Computed values

| Crystal | Space group | Case | Functional | Remark | DOS within ~0.2 eV of E_F [states/eV per atom] |
|---|---|---|---|---|---|
| CoPdGeSi | P4mm | (110) surface, 7.0 Å film | LDA | - | 0.663 |
| Al1 Si1 Y1 | No. 63 | (110)-oriented surface, 7.5 Å film | PBE | - | 0.575 |
| Y4AgHg2In | R-3m | (11-20) surface, 7.8 Å film | PBEsol | - | 1.056 |
| Ir1 Ru1 | No. 123 | (110)-oriented surface, 7.7 Å film | PBE | - | 1.296 |
| Co1 Hf1 | - | (110) thin film, about 9 Å thick | PBEsol | - | 0.674 |
| vanadium disulfide (VS2) | No. 164 | 2D sheet, 2 layers | PBE+D3(BJ) | - | 0.707 |
| Ag1 Au2 Sn1 | No. 187 | (11-20)-oriented surface, 8.3 Å film | PBEsol+D3(BJ) | - | 0.286 |
| tantalum disilicide (TaSi2) | - | (0001) thin film, about 11 Å thick | PBE | - | 0.734 |
| SnSTe | P3m1 | sheet, 1 layer | LDA (VWN) | - | 0.400 |
| ordered Ga0.5Al0.5 | No. 12 | (100)-oriented surface, 4.7 Å film | LDA | doubtful | 0.478 |
| Nb1 O4 W1 | - | (100) thin film, about 10 Å thick ({110} on the underlying tetragonal axes), with S for the outermost O | PBEsol | - | 0.524 |
| Pb5 Sb1 | No. 155 | - | PBEsol | - | 0.486 |